Calculated properties

Mo$_2$WZrN$_4$ (P2/m), pressure: 3 GPa; DFT (r2SCAN); lattice constant a: 4.983 Å; lattice constant b: 2.915 Å; lattice constant c: 5.763 Å; density: 10.38 g/cm³; mean distance to the nearest neighbour: 2.177 Å; shortest distance from Mo to its first shell of neighbours: 2.186 Å